First-principles data

Q: What does r2SCAN give for Hf3Nb2B6 (space group #65)?
A: The ⟨ε_2^inter⟩ (800–2500 nm) is 21.

Task: estimate the r2SCAN result for Pd2CuGa (space group P4/mmm).
Answer: ⟨ε_2^inter⟩ (800–2500 nm) 52

Q: What does r2SCAN give for Hf4AlSi (space group #97)?
A: The ⟨ε_2^inter⟩ (800–2500 nm) is 30.

Task: estimate the r2SCAN+rVV10 result for BaZnBiAs (space group I4/mmm).
Answer: ⟨ε_2^inter⟩ (800–2500 nm) 8.5

Task: estimate the r2SCAN result for ordered Ba0.5Ca0.5Ga (space group #63).
Answer: ⟨ε_2^inter⟩ (800–2500 nm) 21

Q: What does r2SCAN give for CeNiSnH (space group #62)?
A: The ⟨ε_2^inter⟩ (800–2500 nm) is 26.

Task: estimate the r2SCAN result for ScMgAl2 (space group #63).
Answer: ⟨ε_2^inter⟩ (800–2500 nm) 33

Task: estimate the r2SCAN result for YNiIr2Si2 (space group #74).
Answer: ⟨ε_2^inter⟩ (800–2500 nm) 29